DFT results

O vacancy filled by one H in amorphous Ga-Sn-Zn oxide, Ga:Sn:Zn atomic ratio 1:2:4, mean over sites, Fermi level at the conduction band minimum, against ½O2 and ½H2 by HSE06 (remark: a learned potential made the glass; not checked against measurements; some of its traps are shallow in r2SCAN, and may ionise in a larger cell; at some sites another trap is over 1 eV lower) → E<sub>f</sub> (q = -1) 3.87 eV
gaseous Ti(CH2tBu)Cl3, name: trichloro(neopentyl)titanium by ωB97M-V//ωB97X-D3(BJ) → Ti(3d) character of the attached electron's orbital at the anion's equilibrium geometry 79 %, Cl(3p) character of the attached electron's orbital at the anion's equilibrium geometry 12 %, proportion of the added electron's orbital lying outside the occupied shells of the free atoms at the optimized anion geometry 7 %, root-mean-square radius of the excess electron's orbital at the optimized anion geometry 1.3 Å
rhombohedral IGZO [No. 160], Be-for-Zn substitution, ordered model, neutral, 1e20 defects/cm³ by PBEsol (partly with r²SCAN force constants) + T-matrix and Boltzmann transport (remark: the same calculation in r2SCAN missed its lab check; the real, disordered material conducts heat much less well) → average phonon-defect scattering rate at 1.5 THz due to the mass difference only 0.37 ns⁻¹
initially clean Rh(100) after adsorption of 13.9 Cl atoms per nm², 1.15 nm² cell by r²SCAN+rVV10 (remark: a rebuilt layer, which a real surface needn't reach; from a provisional projection; its electronic state is in doubt; r2SCAN+rVV10's magnetism here may be an artefact) → average Cl–Rh ICOHP of added Cl bonded to 2 Rh -2.37 eV, mean Cl-Rh bond order (ICOBI) for added Cl bonded to 2 Rh 0.37
isolated Sb adatom on the bare InP(110) surface by transition-state theory on PBEsol with r²SCAN+rVV10's prefactor (remark: the same calculation in r2SCAN+rVV10 missed its lab check on barriers) → rate constant k<sub>hop</sub>(25 °C) per path, easiest direction 2.3e+08 s⁻¹, rate constant k<sub>hop</sub>(100 °C) per path, easiest direction 1.4e+09 s⁻¹, rate constant k<sub>hop</sub>(250 °C) per path, easiest direction 1.2e+10 s⁻¹, rate constant k<sub>hop</sub>(400 °C) per path, easiest direction 3.7e+10 s⁻¹
a Si dangling bond (backed by two Si and one O) with added SH near the interface of HfSiO4 on Si(001), 0.6 Å into the Si from interface 2, the lower (001) face of Si against HfSiO4 by HISS (remark: one site in one model; shallow levels aren't counted; a lower structure may be missing) → stable charge q for E<sub>V</sub> ≤ E<sub>F</sub> ≤ E<sub>C</sub> of Si 0.00 e
antipolar orthorhombic (Pbca) HfO2 with S on 3.12% of the anion sites, stress-free, Hf32O62S2 cell by r²SCAN+rVV10 (remark: not checked against measurements) → E − E_Pca2_1 -25.7 meV per formula unit
amorphous InGaZnO_x (In/Ga/Zn molar ratio 1/3/2), O atom (bonded to 1 Ga and 3 Zn; 3.68 Å from the defect) at interstitial H (charge -1; as a hydroxyl; nearest metals Zn at 2.3 Å, Zn at 2.4 Å, Ga at 2.6 Å, In at 2.6 Å and In at 3.0 Å) by r2SCAN (remark: not checked against measurements; a learned potential made the glass; metals trap two of the electrons, and in HSE06 such forms are almost never as stable as charge +1; without the cell's charged background, about 0.2 eV higher per unit of positive charge; with the core hole its sign may differ) → initial-state oxygen 1s core-electron binding energy minus its mean value in the film without defects 0.16 eV, O 1s BE shift (initial state only, same atom, defective minus pristine) 0.27 eV
an interstitial O2 molecule in amorphous In-Ga-Zn oxide (In:Ga:Zn = 3:1:2) by HSE06 (remark: a learned potential made the glass; not checked against measurements, and a related check on crystals missed) → SD of ε(0/-1) over sites next to voids 0.43 eV
sinoite (disilicon dinitride oxide), Al–B complex (Al<sub>Si</sub>–B<sub>Si</sub>), charge 0, spin 1, about C1 symmetry, nucleus: Si with 1 O at 1.62 Å and 3 N at 1.66 to 1.82 Å, 3.23 Å from the atom with the most spin by PBEsol on HSE06 geometries → Voronoi spin population of the atom -0.005 electrons
orthorhombic ordered Mg<sub>0.5</sub>Zn<sub>0.5</sub>O [No. 26], Cr-for-Mg substitution, an ordered alloy by r2SCAN → no. of unpaired e⁻ (charge +3) 1, no. of unpaired e⁻ (charge +2) 2, no. of unpaired e⁻ (charge +1) 3, no. of unpaired e⁻ (charge 0) 4, local magnetic moment on the Cr atom in charge state +3, within its PAW sphere 1.03 Bohr magnetons, local magnetic moment on the Cr atom in charge state +2, within its PAW sphere 1.78 Bohr magnetons
polar orthorhombic hafnium dioxide [No. 29], C–N complex (C<sub>O</sub>–N<sub>O</sub>), in its lowest form at each charge by r2SCAN (remark: not checked against measurements) → relaxation volume at charge +3, Fermi level at the top of the valence band 7.2 Å3, relaxation volume in charge state +3 with the Fermi level at the conduction band minimum 12.5 Å3, ∂E^f/∂ε<sub>biax</sub>, (001) plane, tensile ε > 0, q = +3, E<sub>F</sub> = VBM -76 meV/%, strain coefficient of the formation energy for uniaxial stress along [100], tension positive, charge state q = +3, E<sub>F</sub> = VBM -83 meV/%
reaction Ti(N(CH<sub>3</sub>)<sub>2</sub>)3* → Ti(N(CH<sub>3</sub>)<sub>2</sub>)2* + N(CH<sub>3</sub>)<sub>2</sub>* on Si/Ti-terminated Ti<sub>5</sub>Si<sub>3</sub>(0001) by harmonic transition-state theory on rev-vdW-DF2 (remark: this method missed its lab check on barriers; the program warned about an electronic state) → log10 of the rate constant of the forward reaction in s⁻¹ at 200 °C 10.0, log10 of the rate constant of the forward reaction in s⁻¹ at 300 °C 10.6, log10 of the rate constant of the forward reaction in s⁻¹ at 400 °C 11.0, log10 of the reverse reaction rate per site in s⁻¹ at unit coverages and 300 °C 6.0
aluminium nitride, B–Hf complex (B<sub>Al</sub>–Hf<sub>Al</sub>), in its lowest form at each charge by r2SCAN (remark: the spin is unsure; not checked against measurements) → (1-/0) charge transition level above the VBM 4.45 eV, pressure dependence of the (0/-1) level above E<sub>V</sub>, d(E<sub>T</sub> − E<sub>V</sub>)/dP 43 meV/GPa, pressure coefficient of the (0/-1) transition level relative to the conduction band, as depth below the CBM -1 meV/GPa
interstitial O at the (11-21) twin boundary in WC-type TaN, one solute atom per 0.66 nm² by PBEsol (remark: not checked against measurements) → ground-state-site segregation energy from an interstitial site in bulk TaN (negative if energetically favourable) -1.36 eV
the aqueous cleavage of the Si-O bond of SiF3-OGa(OH)2(H2O) (a cluster model of a silicate of Ga) by water, 3 further explicit waters, in pure water, associative path by ωB97M-V/C-PCM//B3LYP-D4 (remark: this method missed its lab check; includes the metal's uptake of water; the metal may hold too few waters; forms with a further bridge, which can be much lower, were left out) → Gibbs free energy of the reactant complex relative to the separated reactants at 25 °C -18.7 kJ mol⁻¹, Gibbs free energy of the first transition state (Si-O bond formation and H transfer) relative to the separated reactants at 25 °C 13.3 kJ mol⁻¹, Gibbs free energy of the first intermediate (adduct) relative to the separated reactants at 25 °C -7.8 kJ mol⁻¹, ΔG(separated reactants → TS2) at 25 °C (H transfer) 14.4 kJ mol⁻¹, G(INT2, adduct) − G(separated reactants) at 25 °C -4.6 kJ mol⁻¹, Gibbs free energy of TS3 (Si-O bond cleavage) relative to the separated reactants at 25 °C 20.4 kJ mol⁻¹
Ge–Ge bond breaking in Ge(OH)<sub>3</sub>–GeH<sub>3</sub> by F⁻ accompanied by NH<sub>4</sub>⁺ in aqueous medium, a molecular model of germanium, 3 further explicit waters, etchant at 1 mol/L, its parts already together, associative path by ωB97M-V/SMD//B3LYP-D4 (remark: this method missed its lab check; the change with temperature is unreliable; ωB97M-V's barriers for Ge and SiGe are far above those from measured etch rates) → largest free energy barrier at 80 °C measured from the reactants or any preceding minimum 145.2 kJ mol⁻¹, base-10 logarithm of the per-bond Eyring rate in s⁻¹ at 80 °C and a pre-associated etchant concentration of 1 mol L⁻¹ -8.6
aqueous half-reaction [Cu(NH3)3(H2O)3]³⁺ + e⁻ ⇌ [Cu(NH3)3(H2O)2]²⁺ + H2O by ωB97M-V/SMD//B3LYP-D4 with 12 explicit outer waters (remark: the method's mean absolute error on like measurements is 0.19 V) → standard reduction potential on the SHE scale 2.39 V
amorphous In-Zn-O with In:Zn = 1:1, In atom (bonded to 5 O; 3.20 Å from the defect) at an O vacancy with one H 2.2 Å away (charge -1; as H on metal; the missing O was bonded to 2 In and 1 Zn; the metals nearest to the vacant site are In at 1.6 Å, In at 1.8 Å, Zn at 2.3 Å, In at 3.2 Å and In at 3.3 Å) by r2SCAN (remark: such values missed their lab check, which had only other elements; a learned potential made the glass; the structure isn't a minimum in HSE06; it may ionize in a larger cell; metals trap two of the electrons, and in HSE06 such forms are almost never as stable as charge +1) → C_Q (e²qQ/h) of ¹¹⁵In 296 MHz, EFG asymmetry parameter η 0.74
amorphous In-Ga-Zn oxide (In:Ga:Zn = 1:4:1), Zn atom (bonded to 3 O; to 4 O without the defect; 2.51 Å from the defect) at interstitial H (charge -1; as a hydroxyl; nearest metals Ga at 2.4 Å, Zn at 2.5 Å, Ga at 2.8 Å, In at 2.8 Å and Zn at 3.0 Å) by r2SCAN (remark: such values missed their lab check; a learned potential made the glass; metals trap two of the electrons, and in HSE06 such forms are almost never as stable as charge +1) → QCC C_Q for Zn-67 22.8 MHz, EFG asymmetry parameter η 0.27
gadolinium-doped HfO<sub>2</sub>, monoclinic P21/c polymorph, 12.5% cation-site substitution, 3.12% of O sites vacant as compensation, clamped to the polar phase's (001) plane at +2% biaxial strain, in its own lowest orientation, one quasi-random Hf28Gd4O62 cell by PBEsol (remark: not checked against measurements) → energy relative to the polar o-phase (Pca2_1) film -59.2 meV per formula unit
Ni(tmeda)Cl<sub>2</sub>* + AlH<sub>2</sub>* → Ni(tmeda)Cl* + AlH<sub>2</sub>Cl* over Al-terminated Ni<sub>2</sub>Al<sub>3</sub>(10-11), tmeda: tetramethylethylenediamine by RPBE//rev-vdW-DF2 (remark: a lower path, on which other bonds change too, may exist) → activation energy relative to the separately adsorbed reactants 0.60 eV
a-SiO<sub>2</sub> surface at a coverage of 4.1 OH/nm², band of the bend of OH bonded to Si (mixed with the Si-O stretch of OH bonded to Si; 2 modes per cell) at the reacting site before the step O-H* + O-HfI3* → (O)2HfI2* + HI (earlier: HfI4 binds at O-H and loses I as HI), 1.5 nm² cell by PBEsol (remark: not checked against measurements; one small patch, and a learned potential made the glass) → out-of-plane IR intensity per cell 19 km/mol
vitreous GeS<sub>2</sub>, reaction S-S + HCl → S-Cl + H-S of one molecule with one S-S bond, at one 2.06 Å bond picked for a low product, with the attacked S bonded to 1 S and 1 Ge, and the leaving S to 1 S and 1 Ge at an angle of 114° to the bond by transition-state theory on r²SCAN+rVV10 (remark: not checked against measurements; a learned potential made the glass; no tunnelling or back reaction) → log10 of the attempt frequency in s⁻¹ at 25 °C, including the zero-point energy factor 11.5, log10 of the rate constant in s⁻¹ from the pre-reaction complex at 400 °C -3.9, log₁₀ k<sub>eff</sub> (effective rate per bond in s⁻¹, equilibrium with 1 bar gas, 400 °C) -6.9, log10 of the attempt frequency in s⁻¹ at 400 °C, including the zero-point energy factor 11.6, log10 of the rate constant in s⁻¹ from the pre-reaction complex at 900 °C 2.7, log₁₀ k<sub>eff</sub> (effective rate per bond in s⁻¹, equilibrium with 1 bar gas, 900 °C) -1.5